First-principles data

silicon (100) surface in the 2×1 reconstruction with one hydrogen atom at each end of every dimer, etch step (*Si)2(*SiH)SiH + NF2(g) → (*Si)2(*SiH)Si• + NHF2(g) (NF2• taking H), 1.18 nm² slab model / r²SCAN+rVV10 (remark: not checked against measurements) / reactant adsorption energy (negative if bound): -0.15 eV / overall reaction energy (isolated reactants to isolated products): 0.26 eV / energy of the adsorbed products relative to the separated reactants: 0.00 eV / desorption energy E$_{des}$ of the volatile product: 0.26 eV
NH$_{2}$-terminated α-cristobalite SiO$_{2}$(101) (4.9 groups per nm²), reaction N-H* + ZrCl4 → N-ZrCl3* + HCl (first ligand exchange), lateral cell size 1.63 nm² / HSE06-D3(BJ)//r²SCAN+rVV10 with a ωB97M-V cluster correction (remark: not checked against measurements; the surface is metastable, as it has a lower form) / reactant adsorption energy (negative if bound): -1.87 eV / overall reaction energy ΔE (isolated reactants → isolated products): -0.52 eV / ΔE (separated reactants → adsorbed products, before desorption): -0.78 eV / E$_{des}$ of the gas-phase product: 0.27 eV